DFT results

Task: estimate the DFT (r2SCAN) result for MnCu3Zn4 (P4/mmm) (+1.5% biaxial strain in the (100) plane).
Answer: D(E) averaged from about 0.2 eV below to about 0.2 eV above E_F 0.305 states/eV per atom, spin polarisation in the vicinity of the Fermi level -12.32 % and maximum local spin moment 3.781 μB

Task: estimate the BLYP result for Al3Ru3NbTi (Pmm2, no. 25).
Answer: D(E) averaged from about 0.2 eV below to about 0.2 eV above E_F 0.742 states/eV per atom

Task: estimate the MVS result for Cd2PtSn (Cmc21) (+1% uniaxial strain along [001]).
Answer: D(E) averaged from about 0.2 eV below to about 0.2 eV above E_F 0.322 states/eV per atom

Task: estimate the OFR2 result for Nb2GeSe2 (R-3m).
Answer: D(E) averaged from about 0.2 eV below to about 0.2 eV above E_F 0.531 states/eV per atom

Q: What does hybrid DFT (HSE06) give for PdCo3Mn (Imm2, no. 44) (remark: doubtful: the cell isn't fully relaxed)?
A: The D(E) averaged from about 0.2 eV below to about 0.2 eV above E_F is 0.287 states/eV per atom, the spin polarisation in the vicinity of the Fermi level is -27.39 % and the maximum local spin moment is 3.909 μB.

Task: estimate the DFT-PBEsol result for Ga2InBSb4 (R3m, no. 160) (under an applied pressure of 4 GPa).
Answer: D(E) averaged from about 0.2 eV below to about 0.2 eV above E_F 0.110 states/eV per atom

Q: What does AM05 give for Cu3BeTe4 (P-43m, no. 215)?
A: The D(E) averaged from about 0.2 eV below to about 0.2 eV above E_F is 0.590 states/eV per atom.

Q: What does MS-B86bl give for Nb5Mn (P4/mmm) (-1% uniaxial strain along [100])?
A: The D(E) averaged from about 0.2 eV below to about 0.2 eV above E_F is 0.935 states/eV per atom.

Task: estimate the BLYP result for AgZn (Fd-3m, no. 227).
Answer: D(E) averaged from about 0.2 eV below to about 0.2 eV above E_F 0.270 states/eV per atom

Task: estimate the r2SCAN+rVV10 result for ZnTi2N MAX phase ((0001) biaxial strain, ε = +2%).
Answer: D(E) averaged from about 0.2 eV below to about 0.2 eV above E_F 0.433 states/eV per atom

Q: What does DFT-PBEsol give for La2NiCu (Amm2) (+4.5% shear strain between [100] and [001])?
A: The D(E) averaged from about 0.2 eV below to about 0.2 eV above E_F is 0.971 states/eV per atom, the mean carrier speed at the Fermi energy is 2.868 10⁵ m/s, the energy relative to the unstrained structure is 1.950 meV/atom and the shear stress component is 0.652 GPa.

Q: What does DFT (r2SCAN) give for NiTa6As2 (P-62m, no. 189)?
A: The D(E) averaged from about 0.2 eV below to about 0.2 eV above E_F is 0.730 states/eV per atom.

Q: What does AM05 give for Al5IrTa2 (C2/m, no. 12)?
A: The D(E) averaged from about 0.2 eV below to about 0.2 eV above E_F is 0.530 states/eV per atom.

Q: What does DFT (r2SCAN) give for Cu3AsTe4 (I-42m, no. 121) (+1.5% shear deformation between [110] and [001])?
A: The D(E) averaged from about 0.2 eV below to about 0.2 eV above E_F is 0.324 states/eV per atom, the energy relative to the unstrained structure is 0.555 meV/atom and the shear stress component is 0.445 GPa.

Q: What does rVV10 give for HfPd2Se6 (C2/m) (+2% biaxial strain in the (010) plane, other dimensions held)?
A: The D(E) averaged from about 0.2 eV below to about 0.2 eV above E_F is 0.166 states/eV per atom, the energy relative to the unstrained structure is 4.255 meV/atom and the mean in-plane normal stress in the tension-positive convention is 1.386 GPa.

Q: What does OFR2 give for CoRhMnHf (F-43m, no. 216)?
A: The D(E) averaged from about 0.2 eV below to about 0.2 eV above E_F is 0.366 states/eV per atom, the mean carrier speed at the Fermi energy is 3.924 10⁵ m/s, the spin polarisation in the vicinity of the Fermi level is 66.04 % and the maximum local spin moment is 3.685 μB.